LaPo (Fm-3m, no. 225), neutral Po_{i}, 32-atom supercell, Po-rich conditions / r²SCAN / formation energy 1.41 eV
Cd2S3Zn (Pmn2_1, no. 31), neutral Zn_{Cd} (site 2 of 2), 24-atom supercell, elemental reference states / r2SCAN+rVV10 / formation energy -0.27 eV
CuFe4MnO8 (F-43m, no. 216), neutral Li_{i}, 28-atom supercell, elemental reference states / N12 (remark: doubtful: it includes the strain energy of another functional's geometry) / formation energy -1.09 eV
AgAl5Co2Cu2 (Cm, no. 8), neutral Cu_{i}, 30-atom supercell, elemental reference states / r2SCAN+SOC (remark: doubtful: it includes the strain energy of another functional's geometry) / formation energy -0.08 eV
Mo3NbS7Se (Cm, no. 8), neutral V_{S} (site 2 of 7), 24-atom supercell, elemental reference states / HSE06+D3(BJ) (remark: doubtful: it includes the strain energy of another functional's geometry) / formation energy 3.95 eV
Ba2PtZn3Ga4 (P-4m2), neutral Ba interstitial, 30-atom cell, from the pure elements / MACE-MPA-0 (machine-learned potential) / formation energy 3.05 eV
Co5Se8 (I-4m2, no. 119), neutral H_{i}, 26-atom supercell, Se-rich conditions / GGA-PBEsol / formation energy -0.09 eV
AlC2Ta2Zr3 (P3m1, no. 156), neutral V_{Ta} (site 1 of 2), 32-atom supercell, elemental reference states / r2SCAN+rVV10+SOC / formation energy 3.63 eV
Fe2O4Y (C2/m, no. 12), neutral Fe_{i}, 28-atom supercell, elemental reference states / GGA-PBEsol (remark: doubtful) / formation energy 1.87 eV
As3Ga2In5P4 (Cm, no. 8), neutral V_{As} (site 3 of 3), 42-atom supercell, elemental reference states / LDA (remark: doubtful: it includes the strain energy of another functional's geometry) / formation energy 2.36 eV
Bi2InSr (P4/mmm, no. 123), neutral In_{i}, 32-atom supercell, elemental reference states / GAM (remark: doubtful: it includes the strain energy of another functional's geometry) / formation energy 2.47 eV
Sc5CuS8 (F-43m), neutral Cu-on-S antisite (next to 1 Cu and 3 Sc), 28-atom cell, from the pure elements / r2SCAN+D3(BJ) / formation energy 4.99 eV
Al5As7In2 (Cm, no. 8), neutral V_{Al} (site 5 of 5), 42-atom supercell, elemental reference states / LDA (remark: doubtful: it includes the strain energy of another functional's geometry) / formation energy 4.07 eV
Al2Ga2NP3 (P1, no. 1), neutral V_{P} (site 2 of 3), 32-atom supercell, elemental reference states / MS-PBEl (remark: doubtful: it includes the strain energy of another functional's geometry) / formation energy 2.65 eV
SnPtSSe3 (P3m1), neutral H interstitial, 24-atom cell, from the pure elements / optB88-vdW (remark: doubtful: it includes the strain energy of another functional's geometry) / formation energy 0.57 eV
Al6BaPt (P4/mmm, no. 123), neutral V_{Al} (9-fold site), 32-atom supercell, elemental reference states / r²SCAN / formation energy 2.14 eV